Computed values

adsorbate-free GaAs(110), reaction Sb(CH3)3(g) → Sb(CH3)2* + CH3* (dissociative adsorption; Sb(CH3)2 goes to the As atom and CH3 to the Ga atom) at two bonded surface atoms (bare Ga and bare As), 1.35 nm² cell | r2SCAN+rVV10 | TS distance between the Sb and As atoms that become bonded: 3.08 Å | TS distance between the C and Ga atoms that become bonded: 2.09 Å | TS bond length of the Sb–C bond that is cleaved: 2.80 Å | lower bound on ν_imag at the transition state: 171 cm⁻¹